{"formula": "TaNbN2Cl2", "sg": "Pmmn", "xc": "r2SCAN+rVV10", "net magnetic moment [μB/atom]": 0.00}
{"formula": "MoH2", "sg": "Fm-3m", "xc": "isotropic Eliashberg theory in r2SCAN", "superconducting temperature by isotropic Eliashberg theory in r2SCAN [K]": 11.7}
{"formula": "LuAlF6", "sg": "I4/m", "xc": "DFT-r2SCAN", "static dielectric constant": 5.2}
{"formula": "Sc2RhIr", "sg": "P4/mmm", "xc": "DFT-r2SCAN", "phonon-limited resistivity at 300 K along the best direction in r2SCAN [μΩ cm]": 4.39, "ratio of the highest to the lowest resistivity by direction in r2SCAN": 1.33, "phonon-limited resistivity at 77 K by Ziman's formula in r2SCAN [μΩ cm]": 0.77, "rise of the phonon-limited resistivity with temperature at 300 K in r2SCAN [% per K]": 0.37, "Drude lifetime of the electrons at 300 K in r2SCAN [fs]": 75.8, "plasma energy in r2SCAN [eV]": 3.51}
{"formula": "RaTaO3", "sg": "Pm-3m", "xc": "DFT-r2SCAN", "formation energy [eV/atom]": -3.03}
{"formula": "PbTe", "sg": "P63/mmc", "case": "temperature: 600, bands: hse06, doping: 20", "xc": "r2SCAN's bands fitted to HSE06's (with spin-orbit coupling)", "band gap of the bands used, in HSE06 with spin-orbit coupling, negative for an overlap [eV]": -0.06}
{"formula": "NaMg4AlP4", "sg": "P-3m1", "xc": "LAK", "formation energy [eV/atom]": -0.73}
{"formula": "Mg2GeTe4", "sg": "Pnma", "xc": "DFT-r2SCAN", "density [g/cm³]": 4.86, "cohesive energy [eV/atom]": 2.95}
{"formula": "Sr2GaGe", "sg": "Amm2", "xc": "DFT-r2SCAN", "net magnetic moment [μB/atom]": 0.00}
{"formula": "TlNO3", "sg": "R3m", "xc": "DFT-HSE06", "calculated least direct gap [eV]": 4.82}
{"formula": "AsP7", "sg": "Cm", "xc": "rev-vdW-DF2", "density [g/cm³]": 3.09, "energy above competing phases [meV/atom]": 19}
{"formula": "LiIrGa", "sg": "P63/mmc", "xc": "DFT-r2SCAN", "share of sunlight that a flat surface absorbs [%]": 37, "plasmonic quality −ε1/ε2 at 633 nm": 0.54, "reflectance at 633 nm [%]": 61, "transmittance of daylight through a film 10 nm thick [%]": 30, "contrast of the reflectance between polarisations at 633 nm [points]": 22, "ratio of the second-greatest to the greatest of the three principal plasma energies": 1}
{"formula": "SrAs", "sg": "P-62m", "case": "gap: HSE06, wavelength: 589, thickness: 500", "xc": "r2SCAN+rVV10 with independent particles and HSE06's gap, where absorption reaches 1 per μm", "remark": "by direct transitions alone, 1.32 eV above the indirect gap", "photon energy at which absorption reaches 1 per μm [eV]": 1.98}
{"formula": "DyHS", "sg": "P-6m2", "xc": "DFT-r2SCAN", "density [g/cm³]": 7.19, "energy above competing phases [meV/atom]": -89}
{"formula": "ZrTiO4", "sg": "Cmm2", "xc": "DFT-r2SCAN", "static dielectric constant": 38.6, "expt.": "ZrTiO4 (ordered (low-temperature form)): static permittivity 39.7 (ceramic, at 8.5 GHz, 96% dense, slow cooled, cation-ordered)"}
{"formula": "Rh3InPbS2", "sg": "R-3m", "xc": "DFT-r2SCAN", "net magnetic moment [μB/atom]": 0.00}
{"formula": "MgAs", "sg": "F-43m", "xc": "r2SCAN+rVV10", "remark": "the magnetic order is undecided", "largest atomic moment [μB]": 0.21, "magnetisation [T]": 0.09, "size of the spin polarisation at Fermi level [%]": 1, "lead of parallel spins over the best other order [meV per magnetic atom]": 1}
{"formula": "NaNbO2F2", "sg": "P21/c", "xc": "r2SCAN+rVV10", "formation energy [eV/atom]": -3.12}
{"formula": "Hf2N2Te", "sg": "P-3m1", "xc": "DFT-r2SCAN", "density [g/cm³]": 10.41, "cohesive energy [eV/atom]": 6.54, "states at Fermi level [per eV per atom]": 0.096}
{"formula": "Sm2CuCoO6", "sg": "R-3", "xc": "a learned potential, Reuss's bound at 300 K, on a structure that the potential relaxed and DFT didn't", "Reuss bulk modulus at 300 K by a learned potential [GPa]": 160}
{"formula": "Li2PbSiO4", "sg": "Pmn21", "xc": "DD-r2SCANH with spin-orbit coupling", "calculated band gap [eV]": 5.18}
{"formula": "Li2IrGa3", "sg": "P-3m1", "xc": "anisotropic Eliashberg theory in PBEsol", "superconducting temperature by anisotropic Eliashberg theory [K]": 4.7}
{"formula": "Li6LaPd8Ga2", "sg": "I4/mmm", "xc": "a learned potential, quasi-harmonic to first order, on a structure that the potential relaxed and DFT didn't", "mean linear thermal expansion at 300 K by a learned potential [10⁻⁶/K]": 18.3, "mean Grüneisen parameter at 300 K by a learned potential": 1.88, "thermal pressure coefficient at 300 K by a learned potential [MPa/K]": 4.70, "thermal expansion along a at 300 K by a learned potential [10⁻⁶/K]": 22.0, "thermal expansion along b at 300 K by a learned potential [10⁻⁶/K]": 22.0, "thermal expansion along c at 300 K by a learned potential [10⁻⁶/K]": 11.0}
{"formula": "Se2S", "sg": "C2", "xc": "rev-vdW-DF2", "volume [Å³/atom]": 24.5}